Within SevenNet-l3i5+D3(BJ) (machine-learned potential), SnSiO₄ (P2₁) is found to have a lowest optical phonon at the zone centre (negative if imaginary) of 73.55 cm⁻¹. Within PET-OMat-S (machine-learned potential), Zr2W2C3 (R3m) is found to have a lowest optical phonon at the zone centre (negative if imaginary) of 60.26 cm⁻¹. 1T-rhodium ditelluride was studied in vdW-DF (remark: doubtful: it relaxed to a cell whose proportions differ from the given one's by over 8%), where its lowest optical phonon at the zone centre (negative if imaginary) equals 105.9 cm⁻¹. indium monotelluride (R3m) was studied in MACE-MPA-0+D3(BJ) (machine-learned potential), where its lowest optical phonon at the zone centre (negative if imaginary) equals 34.73 cm⁻¹. Within DFT (LDA), fluorite-type cobalt disilicide (+1% uniaxial strain along [111]) is found to have a lowest optical phonon at the zone centre (negative if imaginary) of 343.2 cm⁻¹. MoCr₂O₉ (P3̄m1) was studied in MACE-MPA-0 (machine-learned potential), where its lowest optical phonon at the zone centre (negative if imaginary) equals -465.2 cm⁻¹. Zn₃CaS₃Se (P3m1) was studied in PET-OMat-S (machine-learned potential), where its lowest optical phonon at the zone centre (negative if imaginary) equals 13.45 cm⁻¹. geikielite (MgTiO3) (R-3) was studied in DFT (LDA), where its lowest optical phonon at the zone centre (negative if imaginary) equals 231.9 cm⁻¹, its mean electronic relative permittivity equals 4.764, its long-wavelength refractive index (mean over directions) equals 2.183 and its birefringence (extraordinary less ordinary index) equals -0.302. Experiment gives MgTiO3 (R-3) a refractive index of 2.19 (geikielite (hexagonal), mean index). Within DFT (PBE), a sheet of NbSe2 (+2.4% biaxial strain in its plane) is found to have a lowest optical phonon at the zone centre (negative if imaginary) of 118.2 cm⁻¹. Within SevenNet-0 (machine-learned potential), Al₈SrBa (Cmmm) (+0.8% uniaxial strain along [100]) is found to have a lowest optical phonon at the zone centre (negative if imaginary) of 34.67 cm⁻¹. Cu2InAlO4 (P-3m1) was studied in SevenNet-l3i5 (machine-learned potential), where its lowest optical phonon at the zone centre (negative if imaginary) equals 54.42 cm⁻¹. Within PET-MAD-S 1.6 (machine-learned potential), Al₂AsSb (R3m) (+2% uniaxial strain along [11-20], other dimensions held) is found to have a lowest optical phonon at the zone centre (negative if imaginary) of 63.16 cm⁻¹. Within GFN1-xTB (tight binding), GaIn₅NAs₅ (P3m1) is found to have a lowest optical phonon at the zone centre (negative if imaginary) of -28.71 cm⁻¹. Within PET-OMat-S (machine-learned potential), Al₃Ga₃N₃As₂P (P31m) is found to have a lowest optical phonon at the zone centre (negative if imaginary) of 94.38 cm⁻¹. β-tin selenide (Cmcm) (+2% biaxial strain in the (010) plane) was studied in rev-vdW-DF2, where its lowest optical phonon at the zone centre (negative if imaginary) equals -62.39 cm⁻¹. Within PET-OMat-S (machine-learned potential), ZnMg₃O₄ (Pm3̄m) (+2% biaxial strain in the (001) plane) is found to have a lowest optical phonon at the zone centre (negative if imaginary) of 159.3 cm⁻¹. Within PET-OMAD-S (machine-learned potential), Hg₃Mg₃S₅Se (P3m1) is found to have a lowest optical phonon at the zone centre (negative if imaginary) of -75.41 cm⁻¹. Within DFT (PBE), CuPt-ordered Ga₂PAs (+3% uniaxial strain along [0001]) is found to have a lowest optical phonon at the zone centre (negative if imaginary) of 71.34 cm⁻¹. Y₂GaInSc₂N₆ (C2) was studied in PET-MAD-S 1.6+D3(BJ) (machine-learned potential), where its lowest optical phonon at the zone centre (negative if imaginary) equals 89.54 cm⁻¹. Within PBE+D3(BJ), B2NP (Cmm2) (at 6 GPa) is found to have a lowest optical phonon at the zone centre (negative if imaginary) of -64.73 cm⁻¹. Within PET-OMAD-S (machine-learned potential), L12 Pt3Sn (Pm-3m) (-1.5% biaxial strain in the (110) plane) is found to have a lowest optical phonon at the zone centre (negative if imaginary) of 81.88 cm⁻¹. Within DFT (r2SCAN), ZnCdTe₂ (P3m1) (+1% biaxial strain in the (0001) plane) is found to have a lowest optical phonon at the zone centre (negative if imaginary) of 35.24 cm⁻¹. AgLi₂Sb (Cmcm) (+2.4% biaxial strain in the (001) plane) was studied in PET-MAD-S 1.6 (machine-learned potential), where its lowest optical phonon at the zone centre (negative if imaginary) equals 39.39 cm⁻¹. lithium tantalate (Cmcm) (-2% biaxial strain in the (100) plane) was studied in PET-OMAD-S (machine-learned potential), where its lowest optical phonon at the zone centre (negative if imaginary) equals 92.44 cm⁻¹. YNbN2S (P-6m2) (+0.5% uniaxial strain along [0001]) was studied in DFT (PBEsol), where its lowest optical phonon at the zone centre (negative if imaginary) equals 72.34 cm⁻¹. B2 AgMg (Pm3̄m) (+1.5% uniaxial strain along [110]) was studied in PET-OMAD-S (machine-learned potential), where its lowest optical phonon at the zone centre (negative if imaginary) equals 204.7 cm⁻¹. Within DFT (r2SCAN), bixbyite lanthanum oxide (+2.4% biaxial strain in the (111) plane, other dimensions held) is found to have a lowest optical phonon at the zone centre (negative if imaginary) of 78.61 cm⁻¹, a mean electronic relative permittivity of 3.945, a long-wavelength refractive index (mean over directions) of 1.986 and a birefringence (extraordinary less ordinary index) of 0.010. In experiments on unstrained La2O3 (P-3m1), the electronic permittivity is 4 (from refractive index squared) and the refractive index is 2.03 (at 589 nm). Within r2SCAN+rVV10, Bi₂Ba₂Te₅ (P3̄m1) is found to have a lowest optical phonon at the zone centre (negative if imaginary) of -48.68 cm⁻¹. TaNb₃C₄ (R3̄m) was studied in PET-OMat-S (machine-learned potential), where its lowest optical phonon at the zone centre (negative if imaginary) equals 86.33 cm⁻¹. 1T-HfSe2 (P-3m1) was studied in rev-vdW-DF2, where its lowest optical phonon at the zone centre (negative if imaginary) equals 95.11 cm⁻¹. Within PBE+D3(BJ), SbTaBr₈ (P2/m) is found to have a lowest optical phonon at the zone centre (negative if imaginary) of -33.43 cm⁻¹. Mg₈Se₂Te₃S₃ (Pm) was studied in MACE-MPA-0 (machine-learned potential), where its lowest optical phonon at the zone centre (negative if imaginary) equals 39.05 cm⁻¹.